β-Si3N4(0001) with surface group densities of 6.0 nm⁻² (OH) and 6.0 nm⁻² (NH), reaction O-H* + HfI4 → O-HfI3* + HI, 1.50 nm² cell, gas at 10 Pa; transition-state theory on ωB97M-V//r2SCAN+rVV10 (remark: r2SCAN+rVV10 missed its lab check on sticking probabilities; a lower path may exist; includes a surface proton's move; the slab has a lower form); activation energy for reaction out of the adsorbed state from the Arrhenius equation at 250 °C: 1.72 eV; common logarithm of the forward reaction rate coefficient (per second, from the adsorbed state) at 250 °C: -3.2
bare ruthenium(0001), reaction Ru(EtCp)2 → C14H17Ru* + H* (by C-H scission; Ru(EtCp)2 = bis(ethylcyclopentadienyl)ruthenium) at a full inhibitor layer of pivalic acid (bound by tBuCOOH → C5H9O2* + ½ H2; 3.8 per nm²), 1.57 nm² cell, gas at 10 Pa; transition-state theory on optB88-vdW//r2SCAN+rVV10 (remark: not checked against measurements; an unconfirmed saddle; the inhibitors move aside, over an unknown barrier; with estimated vibrations); activation energy for reaction out of the adsorbed state from the Arrhenius equation at 250 °C: 1.03 eV; common logarithm of the forward reaction rate coefficient (per second, from the adsorbed state) at 250 °C: 2.9; log10(k_−1/s⁻¹) for the reverse step at 250 °C: 9.5; decadic logarithm of the reaction probability per incident molecule at 250 °C: -8.2
methylated amorphous SiO2 (a model of SiOCH), with 2.8 Si-CH3 and 1.4 OH per nm², reaction OH* + pyrrole → NC4H4* + H2O, 1.45 nm² cell, gas at 10 Pa; transition-state theory on optB88-vdW//r2SCAN+rVV10 (remark: r2SCAN+rVV10 missed its lab check on sticking probabilities; one patch of a glass that a learned potential made; the slab may have a lower form); activation energy for reaction out of the adsorbed state from the Arrhenius equation at 250 °C: 1.93 eV; common logarithm of the forward reaction rate coefficient (per second, from the adsorbed state) at 250 °C: -6.8; log10(k_−1/s⁻¹) for the reverse step at 250 °C: -1.2; decadic logarithm of the reaction probability per incident molecule at 250 °C: -16.3
bare tungsten(110), reaction HfCl4 → HfCl3* + Cl* at a full inhibitor layer of CF3COOH (bound by CF3COOH → C2OF3* + O* + ½ H2; 3.4 per nm²), 1.48 nm² cell, gas at 10 Pa; transition-state theory on rev-vdW-DF2//r2SCAN+rVV10 (remark: not checked against measurements; from a constrained structure, not a true saddle; with estimated vibrations); activation energy for reaction out of the adsorbed state from the Arrhenius equation at 250 °C: 0.07 eV; common logarithm of the forward reaction rate coefficient (per second, from the adsorbed state) at 250 °C: 12.4; log10(k_−1/s⁻¹) for the reverse step at 250 °C: 8.3; log10 of the one-way (forward) rate per site in s⁻¹ at 250 °C, with no reverse reaction: 4.1
bare Mo(110), reaction Ru(EtCp)2 → C14H17Ru* + H* (by C-H scission; Ru(EtCp)2 = bis(ethylcyclopentadienyl)ruthenium) at a full inhibitor layer of trimethoxy(propyl)silane (bound by Si(nPr)(OMe)3 → SiC5H13O2* + CH2O* + ½ H2; 2.0 per nm²), less one molecule per cell,, 1.54 nm² cell, gas at 10 Pa; transition-state theory on rev-vdW-DF2//r2SCAN+rVV10 (remark: not checked against measurements; with estimated vibrations); activation energy for reaction out of the adsorbed state from the Arrhenius equation at 250 °C: 0.07 eV; common logarithm of the forward reaction rate coefficient (per second, from the adsorbed state) at 250 °C: 12.4; log10(k_−1/s⁻¹) for the reverse step at 250 °C: 2.3; decadic logarithm of the reaction probability per incident molecule at 250 °C: 0.0
OH-terminated amorphous HfO2 (6.7 OH nm⁻²), reaction O-H* + Hf(NMe2)4 → O-Hf(NMe2)3* + HNMe2 (Hf(NMe2)4 = tetrakis(dimethylamido)hafnium) at a full inhibitor layer of aniline (bound by aniline + OH* → C6H6N* + H2O; 4.2 per nm²), less one molecule per cell,, 1.19 nm² cell, gas at 10 Pa; transition-state theory on rev-vdW-DF2//r2SCAN+rVV10 (remark: not checked against measurements; a surface atom is drawn up, over an unknown barrier; an unconfirmed saddle; one patch of a glass that a learned potential made; with estimated vibrations); activation energy for reaction out of the adsorbed state from the Arrhenius equation at 250 °C: 1.13 eV; common logarithm of the forward reaction rate coefficient (per second, from the adsorbed state) at 250 °C: -1.6; log10(k_−1/s⁻¹) for the reverse step at 250 °C: 7.0; decadic logarithm of the reaction probability per incident molecule at 250 °C: -14.6
bare Cu(111), reaction Hf(NMe2)4 → C8H23HfN4* + H* (by C-H scission; Hf(NMe2)4 = tetrakis(dimethylamido)hafnium) at a full inhibitor layer of 1,2,4-triazole (bound by triazole → C2H2N3* + ½ H2; 5.4 per nm²), less one molecule per cell,, 1.48 nm² cell, gas at 10 Pa; transition-state theory on rev-vdW-DF2//r2SCAN+rVV10 (remark: not checked against measurements; the inhibitors move aside, over an unknown barrier; with estimated vibrations); activation energy for reaction out of the adsorbed state from the Arrhenius equation at 250 °C: 0.52 eV; common logarithm of the forward reaction rate coefficient (per second, from the adsorbed state) at 250 °C: 8.0; log10(k_−1/s⁻¹) for the reverse step at 250 °C: 3.8; decadic logarithm of the reaction probability per incident molecule at 250 °C: -3.4
OH-terminated amorphous Al2O3 (7.2 OH nm⁻²), reaction [C6H13S]* + MoO2Cl2 → Cl* + [C6H13S]MoO2Cl at a full inhibitor layer of hexanethiol (bound by HexSH + OH* → C6H13S* + H2O; 4.5 per nm²), 1.11 nm² cell, gas at 10 Pa; transition-state theory on HSE06-D3(BJ)//r2SCAN+rVV10 (remark: not checked against measurements; from a constrained structure, not a true saddle; one patch of a glass that a learned potential made; the slab has a lower form; with estimated vibrations); activation energy for reaction out of the adsorbed state from the Arrhenius equation at 400 °C: 0.50 eV; common logarithm of the forward reaction rate coefficient (per second, from the adsorbed state) at 400 °C: 9.5; log10(k_−1/s⁻¹) for the reverse step at 400 °C: 10.8; decadic logarithm of the reaction probability per incident molecule at 400 °C: -3.3
bare (100) face of TiN, reaction C6H9* + H2O → hexyne + OH* at a full inhibitor layer of 3-hexyne (bound by hexyne → C6H9* + ½ H2; 2.8 per nm²), 1.78 nm² cell, gas at 10 Pa; transition-state theory on optB88-vdW//r2SCAN+rVV10 (remark: r2SCAN+rVV10 missed its lab check on layers' densities and losses); activation energy for reaction out of the adsorbed state from the Arrhenius equation at 250 °C: 0.45 eV; common logarithm of the forward reaction rate coefficient (per second, from the adsorbed state) at 250 °C: 8.6; log10(k_−1/s⁻¹) for the reverse step at 250 °C: 4.7; Arrhenius activation energy for desorption of the gaseous product at 250 °C: 1.21 eV; base-10 logarithm of the product desorption rate constant in s⁻¹ at 250 °C: 6.4; decadic logarithm of the reaction probability per incident molecule at 250 °C: 0.0